DFT results

- MnS (manganese sulfide) (P6₃mc), at p = 2 GPa: r2SCAN (remark: doubtful: it includes the strain energy of another functional's geometry) relative enthalpy ΔH (vs. NiAs-type) 429.2 meV atom⁻¹